Calculated properties

According to r²SCAN, the (10-10) surface of SrSiV2O8 (P-3) (4.6 Å film) has a surface energy per unit area of 0.89 J/m².

At the EAM (force field) level, the (11-20) face of trigonal W2Al (P-3m1, no. 164) (6.6 Å film) shows a surface energy per unit area of 1.76 J/m².

At the HSE06 level, the (11-20) face of hexagonal Ti4SiC2S (P-6m2, no. 187) (7.7 Å film) (remark: doubtful: it includes the strain energy of another functional's geometry) shows a surface energy per unit area of 2.41 J/m².

According to HSE06, the (100) face of tetragonal ScSnTe (P4/nmm, no. 129) (10.1 Å film) (remark: doubtful: it includes the strain energy of another functional's geometry) has a surface energy per unit area of 0.81 J/m².

According to optB88-vdW, the (001) face of orthorhombic IrIn2O6 (Pnnm, no. 58) (17.4 Å film) (remark: doubtful: it includes the strain energy of another functional's geometry) has a surface energy per unit area of 1.46 J/m².

According to PET-MAD-S 1.6 (machine-learned potential), the (100) face of monoclinic ordered Ba0.75Sr0.25 (C2/m, no. 12) (6.1 Å film) has a surface energy per unit area of 0.30 J/m².

At the PET-OMat-S (machine-learned potential) level, the (001) face of orthorhombic Ca3RhCu (Pmmn, no. 59) (12.9 Å film) shows a surface energy per unit area of 0.52 J/m².

At the r²SCAN+D3(BJ)-ATM level, the (001) surface of PdGa (P213) (14.6 Å film) (remark: doubtful: it includes the strain energy of another functional's geometry) shows a surface energy per unit area of 1.40 J/m².